Calculated properties

Q: What does LAK on r²SCAN geometries give for an O atom (bonded to 2 In and 2 Zn at 2.03 to 2.30 Å) in a-InGaZnO4 at a low density of 5.24 g/cm³ (defect-free, quenched sample 2) (remark: such values missed their lab check; a learned potential made the glass; the sign means little, as η is near 1)?
A: The ¹⁷O quadrupolar coupling constant C_Q is -1.91 MHz.